DFT results

DFT-LDA gives sinoite (Si2N2O) (+2% uniaxial strain along [010]) a calculated band gap of 4.7 eV.
r2SCAN meta-GGA predicts that Ca3Au8 (Im-3m) (at 3 GPa) has a cell length a of 9.816 Å, a calculated density of 11.91 g/cc, a mean distance to the closest neighbouring atom of 2.830 Å, a minimum first-shell coordination distance d_min of Ca of 3.073 Å, a maximum distance from Ca to its first-shell neighbors of 3.490 Å and a volumetric change of -4.133 %.